First-principles data

According to PBEsol, RbCl₂ (space group I4/mmm, no. 139) has a wavenumber of the lowest-lying optical phonon at the Brillouin zone centre (negative if imaginary) of 23.78 cm-1.
According to HSE06, W3Cu2 (space group I4/mmm) has an enthalpy of formation of 0.43 eV per atom.
At the r²SCAN level, Si₇C (space group Pmm2, no. 25) (lattice parameters set to Ge₇C values) shows a wavenumber of the lowest-lying optical phonon at the Brillouin zone centre (negative if imaginary) of 150.2 cm-1.
According to PBEsol+D3(BJ), SnGe₄Pb (space group Imm2, no. 44) (at 3 gigapascals) has a N(E) within ~0.2 eV of E_F of 0.146 states/eV per atom.
At the rVV10 level, BiGeSbSe4 (space group R3m) shows an average volume per atom of 27.8 Å³/atom.
At the r²SCAN level, BaSrTe2O6 (space group R-3) shows an enthalpy of formation of -1.99 eV per atom.
According to r2SCAN+D3(BJ)-ATM, MgZn5O6 (space group C222) (remark: doubtful: it includes the strain energy of another functional's geometry) has an enthalpy of formation of -1.84 eV per atom.
According to PBEsol, RuRh₂ (space group Immm, no. 71) has an average volume per atom of 13.4 Å³/atom.
At the B3LYP level, Mg₄BiPN₆ (space group Cm, no. 8) shows a computed electronic band gap of 2.90 eV.
At the r²SCAN level, Mg₃RhGa₂ (space group Immm, no. 71) (uniaxial strain ε = -2% along [100]) shows a computed electronic band gap of 0.00 eV.
According to r²SCAN, ordered MnIn₀.₅Al₀.₅ (space group P4/mmm, no. 123) (remark: doubtful; without LO-TO splitting) has an ω_max(Γ) of 275 cm-1.
At the rVV10 level, ordered Sn₀.₂₅Ge₀.₇₅S (space group Pm, no. 6) (lattice parameters set to SnGe₃Se₄ values) (remark: without LO-TO splitting) shows an ω_max(Γ) of 304 cm-1.
According to rev-vdW-DF2, Ta₂SiP₃ (space group P4̄m2, no. 115) has an average volume per atom of 15.1 Å³/atom.
At the r²SCAN level, ScPtPd₂ (space group P4/mmm, no. 123) (at 10 gigapascals) shows a cell length a of 3.920 Å, a lattice parameter c of 3.888 Å, a volumetric mass density of 12.59 g cm⁻³, a nearest-neighbor distance averaged over all atoms of 2.761 Å, a shortest Sc nearest-neighbour distance of 2.761 Å and a longest Sc bond length in the first coordination shell of 2.772 Å.
At the HSE06 level, TiMoPd (space group P4/nmm, no. 129) shows a wavenumber of the lowest-lying optical phonon at the Brillouin zone centre (negative if imaginary) of 100.7 cm-1.
At the WC level, LiFeZrSnO₆ (space group R3, no. 146) (remark: not the ground state; doubtful: it includes the strain energy of another functional's geometry) shows an enthalpy of formation of -2.09 eV per atom.